Simulation summary

compound  space group  functional  avg. 1NN shell distance (Zr site) [Å]
monoclinic Zr5Ti  C2/m, no. 12  r²SCAN  3.252
Zr4CN3  Pm  r²SCAN  2.274